{"compound": "Σ7 (21-30)[0001] symmetric tilt grain boundary in hcp Ru", "system": "pulled along its normal at 0 K with the lateral lattice held, 54-site bicrystal 4.3 Å across at its narrowest with boundaries 12 Å apart, 450 eV cutoff, strain counted from the clean bicrystal's length, tension positive", "method": "RPBE", "remark": "not fully relaxed", "axial stress at an applied strain of 13.5% [GPa]": 18.2, "axial stress at an applied strain of 15% [GPa]": 18.3}
{"compound": "zinc-blende AlAs", "space_group": "F-43m", "system": "Ta-for-Al substitution (Ta_Al), charge +2, no free-carrier scattering", "method": "HSE06 (partly with r2SCAN force constants) + T-matrix and Boltzmann transport", "remark": "the same calculation in r2SCAN missed its lab check on dopants that give free carriers; the defect's scattering is probably a little low; from a small supercell, whose images affect the defect strongly", "defect density required to reduce the lattice thermal conductivity by 10% at room temperature [cm⁻³]": 1.4e+18, "defect density required to reduce the lattice thermal conductivity by 50% at room temperature [cm⁻³]": 2.1e+19}
{"compound": "3C-SiC (F-43m) containing 3.0×10²¹ cm⁻³ of substitutional Pb_C (6.25% of the C sublattice)", "system": "periodic array of neutral dopants, at the undoped r2SCAN lattice, no spin-orbit coupling", "method": "TASK on r2SCAN geometries", "remark": "not checked against measurements; the doped cell is a semimetal", "doped-to-undoped conduction band velocity ratio at the filling level for one electron per dopant, corrected for supercell band folding": 1.03, "Bloch spectral weight of the unfolded CB where E_F would lie if each dopant donated one electron [%]": 68, "relative Pb weight in conduction-band states at the one-electron-per-dopant filling level [%]": 10, "projected weight of the undoped conduction band on the atom to be replaced, at the level one electron per dopant would reach [%]": 1.6}
{"compound": "zinc-blende GeSi", "space_group": "F-43m", "system": "O on Ge's site, ordered model, charge -1, 1 unpaired electron, O relaxed off the site, like an interstitial beside a vacancy", "method": "HSE06 (partly with r2SCAN force constants) + T-matrix", "remark": "not checked against measurements; leaves out scattering by the defect's spin or reorientation; from a small supercell, whose images affect the defect strongly; the real, disordered material conducts heat much less well", "lowest resonance frequency in phonon scattering from the phase shifts, including broad resonances [THz]": 3.0}
{"compound": "amorphous oxide with a metal composition of In:Ga:Zn = 2:1:2", "system": "O atom (of a hydroxyl; neighbours Zn at 2.03 Å (which has 5 O), Zn at 2.20 Å (4 O), In at 2.28 Å (5 O); H at 0.968 Å; 0.97 Å from the defect) at interstitial H (charge +1; as a hydroxyl; nearest metals Zn at 2.5 Å, Zn at 2.6 Å, In at 2.8 Å, In at 2.8 Å and In at 3.2 Å)", "method": "LAK on r2SCAN geometries", "remark": "such values missed their lab check; a learned potential made the glass; includes a lasting rearrangement of the glass", "C_Q(¹⁷O) [MHz]": -6.20, "η_Q": 0.45}
{"compound": "zinc-blende GaAs", "space_group": "F-43m", "system": "complex formed by an O-for-As substitution and an O-for-As substitution (O_As–O_As), charge +2, C2v symmetry, atom: one of the defect's two O, with 3 Ga as neighbours", "method": "r²SCAN", "on-site force constant along the stiffest axis (all other atoms fixed) [eV/Å²]": 9.85, "on-site IFC (intermediate axis, other atoms fixed) [eV/Å²]": 8.55, "on-site IFC (softest axis, other atoms fixed) [eV/Å²]": 4.15}
{"compound": "gas-phase dissociation VO(OEt)3⁺ → V(OEt)3⁺ + O", "method": "ωB97M-V//ωB97X-D3(BJ)", "remark": "not checked against measurements", "reaction energy for dissociation at 0 K [eV]": 3.18}
{"compound": "O interstitial near the amorphous HfO2/amorphous InGaZnO4 interface", "system": "3.2 Å into the amorphous HfO2 from interface 2, bonded to 1 Hf + 1 O at charge +2, bonded to 1 Ga + 2 In + 1 Zn at charge -2", "method": "HISS", "remark": "one site in one model; the defect moves or rebonds away from this site; its depth differs with its charge; the same calculation in HSE06 missed its lab check", "defect effective U parameter centered on charge state 0 [eV]": 2.42}